Computed values

Mg3P2 (space group P-3m1), (11-20) surface, 10.3 Å film
functional: HSEsol
computed min. direct gap: 1.465 eV
observed: bulk Mg3P2 (Ia-3): band gap = 1.6 eV (approximate value)

tetragonal BaPtSi$_3$ (space group I4mm), Ir replacing Pt (Ir$_\text{Pt}$), 1 in 5
functional: rev-vdW-DF2
remark: doubtful: it includes the strain energy of another functional's geometry
ΔE$_{sub}$: 0.49 eV

trigonal Rh$_3$Si$_2$ (space group P$\bar{3}$m1), Fe replacing Rh (Fe$_\text{Rh}$) (12-fold site), 1 in 18
functional: PBEsol
ΔE$_{sub}$: 1.17 eV

D022 VNi$_3$, (100) face, 7.1 Å film
functional: PBE
N(E) within ~0.2 eV of E$_F$: 1.257 states/eV per atom